* AgCuGa2O4 in P-6m2, (20-21) surface: r2SCAN (remark: may be polar) γ_surf 1.07 J m-2
* beryllium gallium sulfide (BeGa2S4) in I-4, (101) slab: PBEsol (remark: may be polar) γ_surf 0.61 J m-2
* Sc6O5 in C2/m, (20-1) surface: r²SCAN+rVV10 γ_surf 1.57 J m-2
* cadmium uranium fluoride (CdUF6) in Fm-3m, (111) slab: r²SCAN+rVV10 γ_surf 0.62 J m-2
* silver gold sulfide (AgAu31S16) in R-3m, (01-12) slab: r2SCAN γ_surf 0.44 J m-2
* thallium neodymium telluride (TlNdTe2) in R-3m, (0001) slab: r²SCAN+rVV10 γ_surf 0.32 J m-2
* calcium aluminum phosphide (Ca3Al2P4) in C2/c, (100) slab: r2SCAN γ_surf 0.77 J m-2
* stannite GaZn2CuSe4, (001) slab: r2SCAN γ_surf 0.57 J m-2
* CaIr2O6 in P-31m, (10-12) surface: r2SCAN (remark: perhaps lowered by a distortion) γ_surf 0.91 J m-2
* intermetallic YRh16Pt7 in Cm, (11-1) slab: r2SCAN γ_surf 2.19 J m-2
* Sb3AsS6 in Pmc21, (013) slab: r²SCAN+rVV10 γ_surf 0.28 J m-2
* Pb16CrZr15O48 in P1, (010) surface: r2SCAN (remark: perhaps lowered by a distortion) γ_surf 0.89 J m-2
* bismuth indium telluride (BiIn2Te3) in Immm, (105) slab: RPBE γ_surf 0.07 J m-2
* thorium germanide (Th3Ge2) in P4/mbm, (210) slab: r2SCAN γ_surf 1.42 J m-2
* HfAsTe in Immm, (011) slab: r²SCAN+rVV10 γ_surf 0.57 J m-2
* intermetallic Hf4NiIr in I422, (312) slab: r2SCAN γ_surf 2.05 J m-2
* VSCl in C2/m, (40-1) slab: r²SCAN+rVV10 γ_surf 0.29 J m-2
* SnHgCu2Te2S2 in P1, (1-10) slab: r²SCAN+rVV10 (remark: may be polar) γ_surf 0.50 J m-2
* barium oxide (Ba3O) in Cmme, (001) slab: r2SCAN γ_surf 0.22 J m-2
* intermetallic CaPd2Au3 in P6/mmm, (10-10) slab: r2SCAN γ_surf 1.11 J m-2
* V2MoRe in Fm-3m, (221) surface: r2SCAN γ_surf 3.47 J m-2
* intermetallic Y2In in P63/mmc, (110) slab: r2SCAN (remark: perhaps lowered by a distortion) γ_surf 1.10 J m-2
* yttrium cobalt silicide (Y2Co3Si) in R-3m, (10-17) slab: r2SCAN γ_surf 1.33 J m-2
* lutetium aluminum chromium oxide (Lu17Al6CrO36) in P1, (001) slab: r2SCAN γ_surf 1.62 J m-2